Computed values

We ran PET-OMat-S+D3(BJ) (machine-learned potential) on Ga substituting for Sn in Mg8SiSn3 (Pm-3m) (1 in 6) and found that its substitution energy is 0.33 eV.

We ran r2SCAN on a neutral missing O atom (site 1 of 4) in NbWTi2O8 (Cmm2) (24-atom simulation cell) and found that its mean density of states in a window of roughly ±0.4 eV centred on EF is 0.334 states/eV per atom.

When substitutional As on the Se site (site 3 of 3) in Ta2PdSe6 (C2/m) (1 out of 30) is calculated with r2SCAN+D3(BJ), the substitution energy is 1.43 eV.

We ran r2SCAN+D3(BJ) on Ba2SrB2O6 (C2/m) and found that its me* is 0.65 m_e.